Simulation summary

Q: What does DD-PBE0 on HSE06 geometries give for a vacancy of In in InGaZnO4 in P2/m (Ga and Zn ordered in rows, charge -1, spin 1, on the In site with 6 O at a mean 2.19 Å, about C2h symmetry, nucleus: O with 1 Zn at 2.02 Å and 2 In at 2.23 Å, with the most spin, mean of 2 alike) (remark: this charge is never the stable one)?
A: The isotropic ¹⁷O hyperfine coupling a is -25.3 MHz, the axial ¹⁷O hyperfine coupling b (A∥ = a + 2b) is -66.6 MHz, the quadrupole coupling eQVzz/h of ¹⁷O is -14.6 MHz and the net spin on the atom (in its Voronoi cell) is 0.927 electrons.